Simulation summary

crystal	symmetry	system	method	remark	result
bare Cu(111)	-	reaction Si2Cl6 → Si(SiCl3)Cl2* + Cl*, 0.88 nm² cell	RPBE//r²SCAN+rVV10	r2SCAN+rVV10 missed its lab check on barriers; a lower, reacted state exists	reaction barrier from the adsorbed state 1.37 eV
amorphous InGaZnO_x (In/Ga/Zn molar ratio 3/1/2)	-	H atom (neighbours In at 1.78 Å (which has 5 O), Zn at 1.82 Å (4 O); nearest O at 2.46 and 2.46 Å) at interstitial H (charge -1; as H on metal; nearest metals In at 1.8 Å, Zn at 1.8 Å, In at 2.8 Å, Zn at 2.8 Å and Zn at 3.0 Å)	HSE06 on r²SCAN geometries	such values missed their lab check, which had only other elements; a learned potential made the glass; usually not the lowest form at this charge; includes a lasting rearrangement of the glass	quadrupolar coupling C_Q(²H) 0.063 MHz; electric field gradient asymmetry parameter 0.24
the aqueous half-reaction [MoF2(OH)2(H2O)2] + H⁺ + e⁻ ⇌ [MoF2(OH)(H2O)3]	-	-	ωB97M-V/SMD//B3LYP-D4 with 12 explicit outer waters	the method's mean absolute error on like measurements is 0.19 V	standard electrode potential vs SHE 0.04 V
N substituting for one Mo atom at a depth of 2.1 Å in Mo(110)	-	off-site relaxation of N	rev-vdW-DF2	this method missed its lab check on pure metals	substitution energy of N for Mo (N referenced to gas-phase NH3 minus 3/2 H2, Mo to solid Mo) 2.01 eV; E_segr from a like site at 4.4 Å depth to this site (negative if exothermic) -0.18 eV
a free-standing (0001) film of 10 cation layers cut from wurtzite (P63mc) ZnO	-	bare	LDA on r²SCAN+rVV10 geometries	not checked against measurements; the relaxation didn't fully converge; unsure, as the film's gap is nearly or fully closed in r2SCAN+rVV10	electron potential energy in vacuum outside the positive polar surface minus that outside the negative one -3.70 eV
CHF3 adsorbate on dimerized Si0.5Ge0.5(100), 2×1 reconstruction, every dimer atom carrying exactly one H	-	molecular adsorption, coverage 0.82 nm⁻²	r²SCAN+rVV10	one random arrangement of the alloy	surface distortion energy 0.00 eV; distortion energy of the adsorbate, E_dist,ads 0.00 eV; interaction energy of adsorbate and substrate frozen in their adsorbed geometries -0.22 eV; nonlocal dispersion component of E_ads -0.15 eV; ΔZPE of adsorption 0.01 eV; highest harmonic vibrational frequency of the adsorbate 3109 cm⁻¹
GaN	-	molybdenum in an interstitial position (Mo_{i}), spin-polarized, total moment 3 μB at charge state +3 and 2 μB at charge state +2	DD-r²SCAN	such values missed their lab check	vertical emission energy for radiative electron capture at charge state +3 1.13 eV; optical ionization energy (vertical) for electron detrapping from charge +2 2.62 eV; classical (Franck-Condon) emission energy for radiative hole capture at charge +2 1.07 eV; vertical photoionisation energy for hole release from charge state +3 2.56 eV
amorphous InGaZnO_x (In/Ga/Zn molar ratio 1/3/2)	-	H atom (nearest O at 0.990 and 2.41 Å; its O has Ga at 1.96 Å (which has 5 O), In at 2.18 Å (6 O), Zn at 2.29 Å (5 O)) at an O vacancy holding two H (charge +1; as one H on metal and a hydroxyl; the missing O was bonded to 2 Ga and 2 Zn; nearest metals Zn at 1.7 Å, Ga at 1.9 Å, Ga at 2.3 Å, Zn at 2.5 Å and Ga at 3.4 Å)	LAK on r²SCAN geometries	a learned potential made the glass; it may ionize in a larger cell; this form is never the stable one in HSE06	s-orbital spin population in the atom's PAW sphere -0.004 electrons
zirconium-doped P6₃mc ZnO with 1.39% substitution on the zinc sublattice (5.9×10²⁰ dopant atoms/cm³)	-	r2SCAN cell size and shape kept as before doping, periodically spaced neutral dopants, local point group 3m	r2SCAN	not checked against measurements	avg. NN bond length at the Zr atom 1.985 Å; minimum nearest-neighbor bond length d_min of Zr 1.983 Å; largest first-shell Zr–neighbor separation 1.992 Å; shift of Zr away from its nominal lattice site 0.11 Å; mean radius R1 of the replaced atom's first coordination shell in the dopant-free host 1.973 Å
thermal-mode ALD Rh on Rh(111) (precursor: RhF6, co-reactant: NH3)	-	doses: 10 Pa for 2 s then 100 Pa for 10 s, with 5 s purges	a mean-field microkinetic model on rev-vdW-DF2 (worse than guessing on published processes)	this model missed its lab check; saturation is unsure, as dense layers rebuild the surface; by-products leave only because the model's crowding weakens their binding; self-limited growth	net growth per cycle (GPC) of Rh at 300 °C 0.57 atoms/nm²; net growth per cycle (GPC) of Rh at 400 °C 0.82 atoms/nm²
amorphous In-Ga-Zn oxide (In:Ga:Zn = 2:2:1)	-	O atom (bonded to 2 In and 1 Ga; 3.94 Å from the defect) at interstitial H (charge +1; as a hydroxyl; nearest metals Zn at 2.3 Å, In at 2.5 Å, Zn at 2.6 Å, In at 2.6 Å and In at 2.8 Å)	LAK on r²SCAN geometries	such values missed their lab check; a learned potential made the glass	C_Q(¹⁷O) 4.47 MHz
Si2Cl6 adsorbed on Co/Si-terminated CoSi(100)	-	-	optB88-vdW//rev-vdW-DF2	the same calculation in rev-vdW-DF2 missed its lab check; some starts fell apart, so it may be short-lived	adsorption energy E_ads (negative = bound) -1.77 eV; ΔEf (vs. HCl(g), SiH4(g), H2(g)) -6.69 eV
β-Si3N4(0001) (NH2: 6.0 nm⁻², NH: 6.0 nm⁻²)	-	band of the symmetric C-H stretch of CH3 bonded to Si (3 modes per cell) at the reacting site after the step N-H* + SiMe3Cl → N-SiMe3* + HCl, cell area 1.5 nm²	PBEsol	not checked against measurements; the product may have lower forms	infrared band strength per cell for out-of-plane polarisation 3.8 km/mol
the gas-phase dissociative electron attachment e⁻ + SnCl3(NSi2H6) → SnCl2(NSi2H6) + Cl⁻	-	-	PBE0-D3(BJ)//ωB97X-D3(BJ)	not checked against measurements	thermodynamic threshold energy at 0 K 0.05 eV
V_O with 2 added H near the a-Al2O3/a-InGaZnO4 interface	-	z = 0.2 Å into amorphous InGaZnO4, with z = 0 at interface 1	HISS	one site in one model; a lower structure may be missing; not checked against measurements	energy released on binding 2 free H atoms at constant charge +2 5.41 eV
F⁻ attack on SiF3-H in water with cleavage of the Si–H bond	-	associative pathway, 3 additional explicit waters, etchant concentration 1 mol/L	ωB97M-V/C-PCM//B3LYP-D4	this method missed its lab check	G_rel of the reactant complex (RC) at 25 °C, with the infinitely separated reactants set to zero 35.3 kJ/mol; Gibbs free energy at 25 °C of adduct intermediate Int1 referenced to the infinitely separated reactants -37.8 kJ/mol; Gibbs free energy change ΔG on going from the separated reactants to the second TS (Si–O bond formation) at 25 °C -22.3 kJ/mol; Gibbs free energy change from the separated reactants to the second intermediate, an adduct, at 25 °C -26.4 kJ/mol; Gibbs energy of the third transition state relative to the separated reactants (Si-H breaks and 3 H transfers, 25 °C) 39.1 kJ/mol; Gibbs free energy change from the separated reactants to the product complex at 25 °C -129.7 kJ/mol
solid C7H12Cl3N3Si (SMILES Cl[Si-]1(Cl)(Cl)N2CCC[N+]3=C2N1CCC3)	-	molecular solid crystallizing in P21/c, primitive cell containing 4 formula units	rev-vdW-DF2	-	volumetric mass density 1.601 g/cm³; lattice constant along the unique axis 8.070 Å
InP	F-43m	interstitial He at the intrinsic stacking fault on (111), charge 0, relative to its lowest site in the bulk	HSE06 on r²SCAN geometries (VASP)	not checked against measurements	relative energy of the site coordinated by 3 In and 3 P atoms, 1.8 Å from the fault centre towards the anion-terminated face -0.186 eV
In_Hf at the 180° domain wall on (010) in polar orthorhombic Hf0.5Zr0.5O2 (space group Pca2_1)	-	with tetragonal displacements inverted across the wall and no slip of the polar layers, giving local Pbca order, alternating cation planes normal to c, charge state -1, defect occupying (0, 0, 0) in reduced coordinates of the nonpolar parent, 53 Å² of wall per defect, wall motion taking oxygen across the cation plane	HSE06 on r²SCAN+rVV10 geometries	not checked against measurements	ΔE‡ for motion of the undefected domain wall, same area of wall 0.849 eV
diamond cubic Si	Fd-3m	interstitial H, charge 0, spin 1/2, about D3d symmetry	DD-PBE0 on HSE06 geometries	this charge is never the stable one; probably depends on the cell's size	total net spin on hydrogen atoms 0.06 electrons; total net spin on silicon atoms 0.94 electrons
BaTiO3 (hexagonal, 4H polytype)	-	under stress-free conditions	PBEsol	not checked against measurements; the 4H hexagonal cell's phonons weren't tested	relative phase energy E − E(perovskite) 191.4 meV per formula unit
gas-phase reaction B(iPr)Cl2 → BCl2 + iPr	-	-	a collision-limit estimate on r²SCAN-D4//PBE0-D3(BJ)	not checked against measurements	upper limit of log10 k∞ (k∞ in s⁻¹) at 200 °C -21.6; upper limit of log10 k∞ (k∞ in s⁻¹) at 300 °C -14.4; upper limit of log10 k∞ (k∞ in s⁻¹) at 400 °C -9.4
aqueous half-reaction [MoOF4(HF)] + e⁻ ⇌ [MoF5(OH)]⁻	-	-	r²SCAN-D4/SMD//B3LYP-D4 with no outer waters and a literature proton hydration energy	the same calculation in ωB97M-V/SMD missed its lab check; the method's mean absolute error on like measurements is 0.26 V	standard electrode potential vs SHE 0.50 V
gaseous GeF(OH)3	-	name: fluorotrihydroxygermane	ωB97M-V//ωB97X-D3(BJ)	not checked against measurements	vertical ionization energy 12.38 eV; adiabatic IP 11.38 eV; electron affinity (adiabatic) 0.38 eV; anion VDE 2.66 eV